formula & space group & system & method & remark & result \\
\hline
Ti2SiGe & Pm & neutral vacant Ti site (site 6 of 8), relative to the pure elements, supercell of 32 atoms & PBEsol & - & energy of formation 1.8 eV \\
FeB-type titanium monosilicide(010) surface & - & film thickness 5.5 Å & PBE & - & electron work function 4.1 eV \\
FeRuZnGe & I4/mmm & - & PBEsol & - & D(E) averaged from about 0.4 eV below to about 0.4 eV above EF 0.883 states/eV per atom; spin polarisation near the Fermi level -58.48 %; largest on-site spin moment 1.581 μ_B \\
YSc2AlN4 & I-4m2 & - & MACE-MPA-0+D3(BJ) (machine-learned potential) & - & cell volume per atom 11 Å³ per atom \\
Mg3S2Se & C2/m & Br substituting for S, +2% equibiaxial strain in (11-20) ∥ cubic {110}, replacing 1 in every 8 & PBE+D3(BJ) & - & calculated largest Eg near the Fermi energy 1.907 eV; calculated occupied-unoccupied gap 0.000 eV \\
WMo3Te8 & Imm2 & - & LDA & - & calculated largest Eg near the Fermi energy 0.763 eV; calculated occupied-unoccupied gap 0.763 eV \\
Ta3WN4(100) surface & Imm2 & film thickness 4.4 Å & PBEsol & - & D(E) averaged from about 0.2 eV below to about 0.2 eV above EF 0.822 states/eV per atom \\
BiSbSeSTe & Cm & - & PBE+D3 & doubtful: it includes the strain energy of another functional's geometry & formation energy referenced to the R3m phases of BiSbSe2Te and BiSbS2Te 4.193 meV atom⁻¹ \\